Computed values

a-InGaZnO4 at a low density of 5.53 g/cm³, O atom (bonded to 2 Ga and 1 Zn; 3.96 Å from the defect) at interstitial H (charge -1; as H on metal; nearest metals Zn at 1.6 Å, In at 2.0 Å, Zn at 3.2 Å, Zn at 3.3 Å and In at 3.7 Å); LAK on r²SCAN geometries (remark: such values missed their lab check; a learned potential made the glass; usually not the lowest form at this charge); quadrupole coupling C_Q of ¹⁷O: 3.71 MHz